Calculated properties

| formula | space group | functional | result |
|---|---|---|---|
| LiBaAgSe2 | P3m1 | at 0 K, r²SCAN+rVV10 | largest clamped Pockels coefficient r 4.83 pm/V; largest clamped n³r 68.4 pm/V; clamped n³r over the permittivity along the field in the best direction 6.01 pm/V |
| NaNbSi2O7·3H2O | P1 | at 0 K, r²SCAN | largest clamped Pockels coefficient r 15.07 pm/V; largest clamped n³r 82.4 pm/V; clamped n³r over the permittivity along the field in the best direction 8.17 pm/V |
| H1 K2 Nb1 O4 | Cc | at 0 K, r²SCAN | largest clamped Pockels coefficient r 59.44 pm/V; clamped n³r in the best direction 466.0 pm/V; largest clamped n³r over the permittivity along the field 12.36 pm/V |
| Na1 O3 V1 | Cm | at 0 K, r²SCAN | largest clamped Pockels coefficient r 52.82 pm/V; largest clamped n³r 666.9 pm/V; clamped n³r over the permittivity along the field in the best direction 30.62 pm/V |